| Compound | System | Method | Remark | Result |
|---|---|---|---|---|
| a 6-atom Ru cluster on β-Si3N4(10-10) with 4.5 NH2 and 4.5 NH per nm² | lowest form found, unreacted with the surface | r2SCAN+rVV10 | this method missed its lab check; rests on an intact structure that is metastable against reacting with the surface | dissociation energy into adsorbed 3-atom and 3-atom clusters 5.16 eV |
| gaseous IrI(CO) | name: carbonyliodoiridium | ωB97M-V//ωB97X-D3(BJ) | - | Ir-centred 5d character of the orbital holding the additional electron in the structurally relaxed anion 51 %; Ir-centred 6s character of the orbital holding the additional electron in the structurally relaxed anion 44 %; rms radius of the anion orbital holding the extra electron after geometry relaxation 1.5 Å |